Simulation summary

HISS gives Se on the Si site near the interface of SiO2 on Si(001) (3.7 angstroms inside the silicon from interface 1) (remark: one site in one model; the same calculation in HSE06 missed its lab check) a thermodynamic charge-state transition energy (+2/+1) from the top of the silicon valence band of 0.50 eV and a thermodynamic charge-state transition energy (+1/0) from the top of the silicon valence band of 1.30 eV.
HISS predicts that a silicon monovacancy near the interface of Si3N4 with the (001) face of silicon (depth 2.5 Å in Si (interface 1), site coordinated by 4 Si) (remark: one site in one model; includes a wider rearrangement of the stack; the carrier is trapped on other atoms nearby; its rebonding leaves an atom further out short of a bond; not converged with the cell's size; the same calculation in HSE06 missed its lab check) has a thermodynamic charge-state transition energy (+1/0) from the top of the silicon valence band of 0.71 eV, a thermodynamic charge-state transition energy (0/-1) from the top of the silicon valence band of 0.86 eV and a thermodynamic charge-state transition energy (-1/-2) from the top of the silicon valence band of 1.35 eV.
HSE06 hybrid DFT predicts that an O vacancy near the interface of Hf0.5Zr0.5O2 on SiO2 on Si(001) (lower Si(001)/a-SiO2 interface (interface 4), 2.6 Å into the a-SiO2, site bonded to 2 Si) (remark: one site in one model; one charge is only metastable; includes a wider rearrangement of the stack; not converged with the cell's size; this method missed its lab check) has a thermodynamic charge-state transition energy (+1/0) from the top of the silicon valence band of -1.07 eV, a (+1/0) charge transition level below the CBM of Si of 2.19 eV, an E_t − E_v (+1/0), a-Hf0.5Zr0.5O2 of 2.22 eV, a depth of the (+1/0) defect level below the conduction band edge of amorphous Hf0.5Zr0.5O2 of 3.09 eV, an E_t − E_v (+1/0), a-SiO2 of 2.74 eV and a depth of the (+1/0) defect level below the conduction band edge of amorphous SiO2 of 4.73 eV.
TASK predicts that interstitial carbon near the interface between Si4O5N2 and Si(001) (0.7 Å into the Si from interface 2, bonded to 1 H + 3 Si at charge +2, bonded to 3 Si at charge -2) (remark: one site in one model; one charge is only metastable; the defect moves or rebonds away from this site; the same calculation in HSE06 missed its lab check) has a thermodynamic charge-state transition energy (+2/+1) from the top of the silicon valence band of -0.05 eV and a thermodynamic charge-state transition energy (+1/0) from the top of the silicon valence band of -0.40 eV.